Simulation summary

According to rev-vdW-DF2, O₂* dissociation to 2 O* on Rh(111) pre-covered with 6.0 O atoms/nm² (simulation cell of 1.01 nm² in the surface plane) has a r‡(O–O), breaking bond of 1.75 Å, a ν_imag of the transition state (magnitude, slab frozen) of 378 cm⁻¹, a q_ads(TS), net Bader charge of -0.84 e and a ZPVE correction to the forward barrier height of -0.03 eV.